First-principles data

Q: What does HSEsol give for trigonal S1 Se1 Zr1 (space group P$\bar{3}$m1, trigonal)?
A: The calculated minimum direct band gap is 1.328 eV.

Q: What does GW (G₀W₀@LDA) give for CsCl-type CsF (space group Pm-3m)?
A: The calculated minimum direct band gap is 9.157 eV.

Task: estimate the HSE06@PBE result for novgorodovaite (CaCH$_2$O$_3$Cl) ((001) plane strained biaxially by -2%).
Answer: calculated minimum direct band gap 5.191 eV

Q: What does PBE0@PBE give for Ga2Al5As7 (space group C2) (+3% biaxial strain in the (100) plane)?
A: The calculated minimum direct band gap is 2.400 eV.

Task: estimate the GLLB-SC result for trigonal Cd3 Mg3 S5 Te1 (space group P3m1, trigonal) (applied [0001]–[1$\bar{1}$00] shear of +6.75%).
Answer: calculated minimum direct band gap 0.979 eV

Q: What does PBE0@PBE give for rhombohedral O2 Sn1 (space group R32, rhombohedral)?
A: The calculated minimum direct band gap is 4.465 eV.
Experimentally, O2 Sn1 (tetragonal, P42/mnm) has a band gap of 3.6 eV.

Q: What does PBEsol+D3(BJ) give for Sn2GeSiO8 (space group Cmm2)?
A: The calculated minimum direct band gap is 1.441 eV.

Task: estimate the HSE06@PBE result for orthorhombic Ge1 N2 Sn1 (space group Ima2, orthorhombic).
Answer: calculated minimum direct band gap 2.005 eV